PBEsol gives the (11-20) surface of C1 Hf1 N1 Ta1 [R3m, No. 160] (9.5 Å thick) a specific surface energy of 3.2 J m⁻².
LDA predicts that the (100) surface of ZrCuSiAs [P4/nmm] (7.3 Å film) has a specific surface energy of 1.9 J m⁻².
MACE-MPA-0 (machine-learned potential) predicts that the (11-20) surface of Al1 Ga1 O3 [R3m, No. 160] (6.2 Å thick) has a specific surface energy of 1.2 J m⁻².
PET-OMat-S (machine-learned potential) predicts that the (11-20) surface of LiFeN [P63mc] (8.8 Å film) has a specific surface energy of 1.2 J m⁻².
r2SCAN gives the (11-20) surface of Co3 Ge2 [P-6m2, No. 187] (7.9 Å thick) (remark: doubtful: it includes the strain energy of another functional's geometry) a specific surface energy of 1.5 J m⁻².
rigid-ion Morse (force field) gives the (110) surface of Mg4 O5 Zn1 [I4/m, No. 87] (9.4 Å thick) a specific surface energy of 1.6 J m⁻².
PBE gives the (11-20) surface of C2 Ta1 Ti1 [R-3m, No. 166] (4.7 Å thick) a specific surface energy of 3.6 J m⁻².
PBE gives the (010) surface of Co2 Si2 Ti1 V1 [P21/m, No. 11] (3.6 Å thick) (remark: doubtful: it includes the strain energy of another functional's geometry) a specific surface energy of 2.3 J m⁻².
LDA predicts that the (100) surface of C1 N1 Ti4 [I-4m2, No. 119] (8.3 Å thick) (remark: doubtful: it includes the strain energy of another functional's geometry) has a specific surface energy of 2.2 J m⁻².
EAM (force field) gives the (100) surface of Co2 Fe3 Ni1 [Cmmm, No. 65] (3.9 Å thick) a specific surface energy of 1.7 J m⁻².
When Al2O3 (phase not stated) is measured, the mean surface energy is 0.905 J/m² (polycrystal). PBE gives the (100) surface of θ-Al2O3 [C2/m] (17.4 Å film) a specific surface energy of 0.6 J m⁻².
r2SCAN predicts that the (010) surface of Ag2 Cu1 Sn1 [P21/m, No. 11] (4.5 Å thick) has a specific surface energy of 0.8 J m⁻².
PW91 predicts that the (100) surface of Ge1 O4 Ti1 [Cmmm, No. 65] (9.6 Å thick) (remark: doubtful: it includes the strain energy of another functional's geometry) has a specific surface energy of 0.6 J m⁻².
PBE predicts that the (10-10) surface of NiAs-type CrTe [P63/mmc] (7.1 Å film) has a specific surface energy of 0.4 J m⁻².
PBE predicts that the (11-20) surface of Cd3S2Se [P3m1] (4.3 Å film) has a specific surface energy of 0.3 J m⁻².
r²SCAN+D4 gives the (10-10) surface of delafossite LaCuO2 [R-3m, No. 166] (6.7 Å thick) a specific surface energy of 1.4 J m⁻².
PW91 gives the (110) surface of chromium disilicide [I4/mmm, No. 139] (10.9 Å thick) (remark: doubtful: it includes the strain energy of another functional's geometry) a specific surface energy of 2.1 J m⁻².
In the lab, TiO2 (rutile, P42/mnm) shows a mean surface energy of 2.2 J/m² (anhydrous surface). PET-OMat-S (machine-learned potential) predicts that the (110) surface of rutile titania (16.2 Å thick) has a specific surface energy of 0.5 J m⁻².
SevenNet-0 (machine-learned potential) gives the (010) surface of Ni1 Pt1 V1 [Imm2, No. 44] (7.3 Å thick) a specific surface energy of 2.1 J m⁻².
PET-OMat-S (machine-learned potential) predicts that the (001) surface of Cr1 Fe2 [Fmmm, No. 69] (17.8 Å thick) (remark: not the ground state) has a specific surface energy of 2.6 J m⁻².
PET-OMAD-S (machine-learned potential) gives the (11-20) surface of In4 Li5 [P-3m1, No. 164] (4.7 Å thick) a specific surface energy of 0.6 J m⁻².
Experimentally, the (001) surface of MgO (Fm-3m) has a surface energy of 1.2 J/m² (rock-salt, (001) face). r2SCAN gives the (001) surface of magnesia (4.2 Å thick) (remark: doubtful: it includes the strain energy of another functional's geometry) a specific surface energy of 1.1 J m⁻².
PET-OMat-S+D3(BJ) (machine-learned potential) predicts that the (11-20) surface of Mg1 O2 Zn1 [R3m, No. 160] (6.5 Å thick) has a specific surface energy of 1.4 J m⁻².
SevenNet-l3i5 (machine-learned potential) gives the (010) surface of Hf1 Si2 Ti1 [Pmc21, No. 26] (15.3 Å thick) a specific surface energy of 2.1 J m⁻².